DFT results

With optB88-vdW//rev-vdW-DF2, we obtain for the reaction Ni(tmeda)* → Ni(CH3N(CH2)CH2CH2N(CH3)CH3)* + H* on Al-terminated NiAl(100) (tmeda: tetramethylethylenediamine) (remark: this method puts whole depositions too far uphill) a reaction energy with each species adsorbed separately of -0.80 eV.

Calculations on the reaction Rh(CH2CHCH2)(CO)2* + H* → Rh(CO)2* + CH3CHCH2* on the Rh(100) surface with r2SCAN+rVV10//rev-vdW-DF2 (remark: this method puts whole depositions too far uphill) yield a reaction energy with each species adsorbed separately of 0.16 eV.

With optB88-vdW//rev-vdW-DF2, we obtain for the reaction Al(CH3CH(CH2)CH3)2(hfac)* → Al(CH3CH(CH2)CH3)2* + hfac* on Al/Cu-terminated η2-CuAl(001) (axes b < c < a) (hfac: hexafluoroacetylacetonate) (remark: this method puts whole depositions too far uphill) a reaction energy with each species adsorbed separately of 0.79 eV.

With rev-vdW-DF2, we obtain for the reaction Al(C2H5)F2* → Al(C2H5)F* + F* on Al/Ru-terminated RuAl(110) (remark: this method puts whole depositions too far uphill) a reaction energy with each species adsorbed separately of 0.58 eV.